First-principles data

| formula | symmetry | functional | result | experimental value |
|---|---|---|---|---|
| calcite calcium carbonate | #167 | r²SCAN | elastic modulus c$_{11}$ 160 GPa; elastic modulus c$_{12}$ 65.8 GPa; elastic modulus c$_{13}$ 60.7 GPa; elastic modulus c$_{33}$ 89.6 GPa; elastic modulus c$_{44}$ 36.0 GPa; elastic modulus c$_{14}$ 21.2 GPa | C11 144 GPa (calcite), C12 55.78 GPa (calcite, single crystal, 300 K), C13 51.2 GPa (calcite, single crystal), C33 84 GPa (calcite), C44 33.5 GPa (calcite) |
| C$_{29}$H$_{33}$BNO$_{2}$P | #1 | r2SCAN+rVV10 | elastic modulus c$_{45}$ 1.4 GPa; elastic modulus c$_{46}$ -0.9 GPa; elastic modulus c$_{56}$ -1.3 GPa | - |
| WRbOBr$_{4}$ | #12 | r2SCAN+U+rVV10 | elastic modulus c$_{11}$ 23.0 GPa; elastic modulus c$_{12}$ 8.0 GPa; elastic modulus c$_{13}$ 8.5 GPa; elastic modulus c$_{22}$ 217 GPa; elastic modulus c$_{23}$ 13.6 GPa; elastic modulus c$_{33}$ 36.0 GPa | - |
| Ge3MoF9 | Cc | r2SCAN+U | elastic modulus c$_{46}$ -4.1 GPa | - |
| LaMgN3 | P-1 | r²SCAN | elastic modulus c$_{45}$ 2.6 GPa; elastic modulus c$_{46}$ -3.9 GPa; elastic modulus c$_{56}$ 14.4 GPa | - |
| C10H7N3O5Zn | Cc | r2SCAN+rVV10 | elastic modulus c$_{46}$ -1.3 GPa | - |
| BiRb$_{3}$Se$_{3}$ | #198 | r2SCAN+rVV10 | elastic modulus c$_{11}$ 27.2 GPa; elastic modulus c$_{12}$ 8.0 GPa; elastic modulus c$_{44}$ 6.9 GPa | - |
| IrNbTi$_{4}$ | #12 | r²SCAN | elastic modulus c$_{46}$ -4.8 GPa | - |
| BaPtCd2 | Cmcm | r²SCAN | elastic modulus c$_{11}$ 86.1 GPa; elastic modulus c$_{12}$ 28.0 GPa; elastic modulus c$_{13}$ 54.7 GPa; elastic modulus c$_{22}$ 56.1 GPa; elastic modulus c$_{23}$ 22.2 GPa; elastic modulus c$_{33}$ 71.8 GPa | - |
| W$_{3}$VTa | #63 | r²SCAN | elastic modulus c$_{44}$ 70.6 GPa; elastic modulus c$_{55}$ 123 GPa; elastic modulus c$_{66}$ 78.3 GPa | - |
| Au(SeO3)Cl | P-1 | r2SCAN+rVV10 | elastic modulus c$_{45}$ 5.3 GPa; elastic modulus c$_{46}$ -2.2 GPa; elastic modulus c$_{56}$ -1.0 GPa | - |
| Ba2NiCuP2 | P-6m2 | r²SCAN | elastic modulus c$_{11}$ 122 GPa; elastic modulus c$_{12}$ 48.5 GPa; elastic modulus c$_{13}$ 38.7 GPa; elastic modulus c$_{33}$ 125 GPa; elastic modulus c$_{44}$ 36.9 GPa | - |
| Pd$_{2}$Fe$_{2}$Zr$_{3}$As$_{4}$ | #6 | r²SCAN | elastic modulus c$_{11}$ 183 GPa; elastic modulus c$_{12}$ 93.1 GPa; elastic modulus c$_{13}$ 72.5 GPa; elastic modulus c$_{22}$ 188 GPa; elastic modulus c$_{23}$ 91.3 GPa; elastic modulus c$_{33}$ 217 GPa | - |
| Tl$_{2}$CO$_{3}$ (thallium(I) carbonate) | #12 | r2SCAN+rVV10 | elastic modulus c$_{11}$ 37.0 GPa; elastic modulus c$_{12}$ 16.4 GPa; elastic modulus c$_{13}$ 18.7 GPa; elastic modulus c$_{22}$ 53.8 GPa; elastic modulus c$_{23}$ 11.7 GPa; elastic modulus c$_{33}$ 43.7 GPa | - |
| Al$_{3}$La$_{2}$Ge$_{2}$ | #12 | r²SCAN | elastic modulus c$_{46}$ -0.8 GPa | - |
| IrLaGeN | #129 | r²SCAN | elastic modulus c$_{11}$ 231 GPa; elastic modulus c$_{12}$ 103 GPa; elastic modulus c$_{13}$ 112 GPa; elastic modulus c$_{33}$ 315 GPa; elastic modulus c$_{44}$ 74.0 GPa; elastic modulus c$_{66}$ 88.4 GPa | - |
| IrBa$_{2}$Si | #160 | r2SCAN+rVV10 | elastic modulus c$_{11}$ 62.4 GPa; elastic modulus c$_{12}$ 33.4 GPa; elastic modulus c$_{13}$ 4.9 GPa; elastic modulus c$_{33}$ 36.7 GPa; elastic modulus c$_{44}$ 0.7 GPa; elastic modulus c$_{14}$ 0.7 GPa | - |
| VZr$_{11}$O$_{24}$ | #25 | r2SCAN+U | elastic modulus c$_{11}$ 352 GPa; elastic modulus c$_{12}$ 232 GPa; elastic modulus c$_{13}$ 80.4 GPa; elastic modulus c$_{22}$ 362 GPa; elastic modulus c$_{23}$ 85.6 GPa; elastic modulus c$_{33}$ 280 GPa | - |
| C$_{16}$H$_{20}$CuN$_{14}$ | #2 | r2SCAN+rVV10 | elastic modulus c$_{24}$ 0.1 GPa; elastic modulus c$_{25}$ -2.3 GPa; elastic modulus c$_{26}$ -0.5 GPa; elastic modulus c$_{34}$ 0.0 GPa; elastic modulus c$_{35}$ 10.3 GPa; elastic modulus c$_{36}$ 0.4 GPa | - |
| Al$_{2}$AgMgSr | #44 | r²SCAN | elastic modulus c$_{11}$ 101 GPa; elastic modulus c$_{12}$ 21.3 GPa; elastic modulus c$_{13}$ 38.2 GPa; elastic modulus c$_{22}$ 91.4 GPa; elastic modulus c$_{23}$ 42.7 GPa; elastic modulus c$_{33}$ 80.4 GPa | - |
| ordered NiGe$_{0.5}$Si$_{0.5}$ | #11 | r²SCAN | elastic modulus c$_{11}$ 263 GPa; elastic modulus c$_{12}$ 160 GPa; elastic modulus c$_{13}$ 104 GPa; elastic modulus c$_{22}$ 213 GPa; elastic modulus c$_{23}$ 129 GPa; elastic modulus c$_{33}$ 216 GPa | - |
| InPd$_{6}$Mn | #123 | r²SCAN | elastic modulus c$_{11}$ 194 GPa; elastic modulus c$_{12}$ 147 GPa; elastic modulus c$_{13}$ 146 GPa; elastic modulus c$_{33}$ 190 GPa; elastic modulus c$_{44}$ 74.2 GPa; elastic modulus c$_{66}$ 75.2 GPa | - |
| Ba$_{5}$SiO$_{4}$Br$_{6}$ (barium bromosilicate) | #15 | r2SCAN+rVV10 | elastic modulus c$_{44}$ 22.2 GPa; elastic modulus c$_{55}$ 17.9 GPa; elastic modulus c$_{66}$ 16.5 GPa; elastic modulus c$_{15}$ -0.4 GPa; elastic modulus c$_{25}$ -7.0 GPa; elastic modulus c$_{35}$ -0.8 GPa | - |
| NaAs | #14 | r²SCAN | elastic modulus c$_{44}$ 17.1 GPa; elastic modulus c$_{55}$ 15.9 GPa; elastic modulus c$_{66}$ 14.4 GPa; elastic modulus c$_{15}$ 4.5 GPa; elastic modulus c$_{25}$ -3.3 GPa; elastic modulus c$_{35}$ -3.9 GPa | - |